Simulation summary

Cd₃HgS₇Zn₃ (space group R3m), neutral V_S (site 3 of 7), 42-atom cell, from the pure elements | DFT-LDA (remark: doubtful: it includes the strain energy of another functional's geometry) | formation energy 2.41 eV
ZrSnS4, neutral S-on-Sn antisite in a sheet, 36-atom cell, from the pure elements | r2SCAN+D3(BJ)-ATM | formation energy 3.15 eV
In₃Zr₅ (space group P6₃/mcm), neutral Oᵢ, 32-atom cell, In-rich | DFT-LDA (remark: doubtful: it includes the strain energy of another functional's geometry) | formation energy -6.56 eV
Cu5Si2S7 (space group C2), neutral S interstitial, 28-atom cell, from the pure elements | HSE (remark: doubtful: it includes the strain energy of another functional's geometry) | formation energy 2.35 eV
Al₇As₅P₂ (space group I-4m2), neutral Pᵢ, 70-atom cell, from the pure elements | r2SCAN+D4 (remark: doubtful: it includes the strain energy of another functional's geometry) | formation energy 2.95 eV
Fe₄Ni₇Pd (space group P-1), neutral Pd_Fe (next to 3 Fe, 8 Ni and 1 Pd), 24-atom cell, from the pure elements | r2SCAN+rVV10 (remark: doubtful: it includes the strain energy of another functional's geometry) | formation energy 0.05 eV
Ag₂Cu₃ (space group P4₂/m), neutral V_Ag, 30-atom cell, Ag-rich | r²SCAN | formation energy 0.95 eV
CSi₃Sn (space group R3m), neutral V_Si (site 1 of 6), 40-atom cell, from the pure elements | optB88-vdW (remark: doubtful: it includes the strain energy of another functional's geometry) | formation energy 1.84 eV
C₂HfTa (space group R-3m), neutral V_Ta, 28-atom cell, from the pure elements | MACE-MPA-0 (machine-learned potential) | formation energy 5.83 eV
ZrV4Ru5 (space group P4/mmm), neutral Zr-on-Ru antisite (14-fold site), 40-atom cell, from the pure elements | r²SCAN | formation energy 0.89 eV
O₃SiZn (space group R32), neutral Hᵢ, 40-atom cell, from the pure elements | r²SCAN | formation energy 3.93 eV
Ga₇InS₄Se₄ (space group Pm), neutral Gaᵢ, 32-atom cell, from the pure elements | r2SCAN+D3(BJ) | formation energy 2.19 eV
AgBa₂Mg₃ (space group R-3m), neutral V_Mg, 24-atom cell, from the pure elements | r²SCAN | formation energy 0.73 eV
Ag₃Au (space group I4/mmm), neutral V_Ag (site 1 of 2), 32-atom cell, Au-rich | HSE (remark: doubtful: it includes the strain energy of another functional's geometry) | formation energy 0.82 eV
MoSe₆Te₂W₃ (space group Imm2), neutral Mo_W (next to 6 Se), 24-atom cell, from the pure elements | DFT-LDA (remark: doubtful: it includes the strain energy of another functional's geometry) | formation energy -0.36 eV
MgZn2Te3 (space group Cmc21), neutral Zn-on-Mg antisite, 24-atom cell, from the pure elements | r2SCAN+D3(BJ)-ATM | formation energy 1.00 eV
CdI3 (space group C2), neutral Ar interstitial, 32-atom cell, Cd-rich | r²SCAN | formation energy 0.45 eV
Ga₂HfTi₃ (space group Pmc2₁), neutral Tiᵢ, 24-atom cell, from the pure elements | DFT-LDA (remark: doubtful: it includes the strain energy of another functional's geometry) | formation energy 1.24 eV
Ag₆Al₆La (space group C2/m), neutral Laᵢ, 26-atom cell, from the pure elements | r²SCAN | formation energy 4.15 eV
Ti2TaRu4Al (space group R3m), neutral Ta vacancy, 32-atom cell, from the pure elements | HSE (remark: doubtful: it includes the strain energy of another functional's geometry) | formation energy 6.11 eV
AsGa₇P₃Sb₃ (space group P1), neutral V_P (site 1 of 3), 42-atom cell, from the pure elements | HSE (remark: doubtful: it includes the strain energy of another functional's geometry) | formation energy 3.51 eV
In₂Pd₇Sr₃ (space group C2/m), neutral V_In, 36-atom cell, from the pure elements | GGA-PBEsol | formation energy 1.56 eV
Ca3Mg4La (space group P4/mmm), neutral La-on-Mg antisite (next to 4 Ca and 4 La), 32-atom cell, from the pure elements | GGA-PBEsol | formation energy 0.34 eV
GaN₄Sc₂Y (space group Pm), neutral V_N (next to 1 Ga, 1 Sc and 2 Y), 32-atom cell, from the pure elements | rev-vdW-DF2 (remark: doubtful: it includes the strain energy of another functional's geometry) | formation energy 3.41 eV
BrHK₂S (space group P2₁/m), neutral Sᵢ, 40-atom cell, from the pure elements | r²SCAN | formation energy 0.81 eV
NaRbSe (space group P4/nmm), neutral Seᵢ, 24-atom cell, from the pure elements | WC (remark: doubtful: it includes the strain energy of another functional's geometry) | formation energy 0.66 eV
Ca₂MnSe₄Sn (space group P2/m), neutral Oᵢ, 32-atom cell, from the pure elements | GGA-PBEsol | formation energy -1.22 eV
Ta2WN3 (space group P3), neutral N vacancy, 36-atom cell, from the pure elements | PET-OMat-S (machine-learned potential) | formation energy 1.78 eV
Ca₃SrZn₈ (space group P3m1), neutral V_Zn (site 2 of 4), 36-atom cell, from the pure elements | r²SCAN | formation energy 1.50 eV
AuCsI₄O₁₂ (space group C2), neutral V_O (site 4 of 6), 36-atom cell, from the pure elements | DFT-LDA (remark: doubtful: it includes the strain energy of another functional's geometry) | formation energy 1.13 eV
ScNi2Zn (space group P4/mmm), neutral Zn-on-Ni antisite, 32-atom cell, from the pure elements | DFT-LDA (remark: doubtful: it includes the strain energy of another functional's geometry) | formation energy 0.37 eV
GaMgPd₂ (space group P4/mmm), neutral V_Mg, 32-atom cell, from the pure elements | GGA-PBEsol | formation energy 1.86 eV